Calculated properties

Be3 O4 Sr1 [P6̄2c], (101̄1) slab / the study of adsorption in HSE06+D4 (starting from r2SCAN's structures) / E_ads of NH₃ (HSE06+D4) -1.87 eV
BaY2O4 [Pnma], (001) surface / the study of adsorption in HSE06+D4 (starting from r2SCAN's structures) / E_ads of NH₃ (HSE06+D4) -0.95 eV
MnIrO4 [I41md], (100) surface / the study of adsorption in HSE06+D4 (starting from r2SCAN's structures) / E_ads of NH₃ (HSE06+D4) -2.39 eV